compound  space group  case  theory  remark  result
single Zr_Rh defect on a site 0.7 Å under the stepped (211) surface of Rh  -  -  rev-vdW-DF2  -  Zr z-coordinate relative to the top atoms of the clean slab (positive towards vacuum) -0.47 angstrom; off-center displacement of Zr 0.25 angstrom; Zr–Rh nearest-neighbour distance 2.65 angstrom; Zr Bader charge 1.54 e; largest atomic displacement in the host lattice 0.08 angstrom
beta-gallium oxide  C2/m  Li_Ga-Fe_Ga, charge 0, spin 5/2, on the Ga site with 4 O at a mean 1.84 Å and the Ga site with 6 O at a mean 2.00 Å, about C1 symmetry, nucleus: Ga with 6 O at 1.93 to 2.07 Å, 4.68 Å from the atom with the most spin  DD-PBE0 on HSE06 geometries  the isotropic part lacks core polarization  ⁶⁹Ga isotropic hyperfine coupling -13.1 MHz; ⁶⁹Ga anisotropic hyperfine parameter b (A∥ = a + 2b) -0.23 MHz
H₂ molecule at an interstitial site in amorphous InGaZnO with an In:Ga:Zn ratio of 1:4:1  -  mean over sites beside voids  DD-PBE0 + transition-state theory with r2SCAN prefactors  a learned potential made the glass; not checked against measurements  log10(Γ/s⁻¹) for H₂ site-to-site hopping via the lowest barrier, q = 0, T = 100 °C -2.6; log10(Γ/s⁻¹) for H₂ site-to-site hopping via the lowest barrier, q = 0, T = 250 °C 1.7; log10(Γ/s⁻¹) for H₂ site-to-site hopping via the lowest barrier, q = 0, T = 400 °C 4.1
isolated Al adatom at the A-type step (square microfacet) of Ir(111)  -  -  transition-state theory on PBEsol with r2SCAN+rVV10's prefactor  the same calculation in r2SCAN+rVV10 missed its lab check on barriers  terrace site-to-site jump frequency per path at 25 °C 4.4e+08 s⁻¹; terrace site-to-site jump frequency per path at 100 °C 2.8e+09 s⁻¹; terrace site-to-site jump frequency per path at 250 °C 2.4e+10 s⁻¹; terrace site-to-site jump frequency per path at 400 °C 7.6e+10 s⁻¹
GaN(101̄0) with coadsorbed NH₂ (one on each surface Ga) and H (one on each surface N)  -  etch step *Ga + *NH2 + HCl(g) → *Ga-Cl + NH3(g) (HCl turning NH2 into NH3), 0.99 nm² cell  r2SCAN+rVV10  -  change in perpendicular dipole moment per cell from the starting surface to the end of the step (positive towards the vacuum, any evolved gas removed) -0.21 e Å
initially clean cubic TaN(100) after adsorption of 10.4 H atoms per nm²  -  removal of one surface atom as NH3(g), 0.77 nm² cell  rev-vdW-DF2//r2SCAN+rVV10  not checked against measurements; a rebuilt layer, which a real surface needn't reach; an upper bound; r2SCAN+rVV10's magnetism here may be an artefact; the slab may be too thin; the starting surface has a lower form  energy of removal at the most favourable site found, using surface ligands where any are needed 2.80 eV
[Cd(H₃SiO₄)₂(H₂O)₄](aq)  -  octahedral, singlet, ligand bound by 2 O, protonated at O ×6; ligand, in any protonation state: silicate  ωB97M-V/SMD//B3LYP-D4 with no outer waters  -  lowest Wiberg bond order from Cd to the ligand's O 0.13; highest Wiberg bond order from Cd to the ligand's O 0.17; lowest Cd–OH2 Wiberg bond index 0.06; greatest Cd–Ow Wiberg index among the water ligands 0.10
rutile GeO2  P42/mnm  Gd-for-Ge substitution  DD-RSH-CAM  -  dNN(Gd–O) at q = +1 2.06 angstrom; displacement of Gd from the lattice site in charge state +1 0.45 angstrom; dNN(Gd–O) at q = 0 2.05 angstrom; displacement of Gd from the lattice site in charge state 0 0.37 angstrom; dNN(Gd–O) at q = -1 2.11 angstrom; displacement of Gd from the lattice site in charge state -1 0.25 angstrom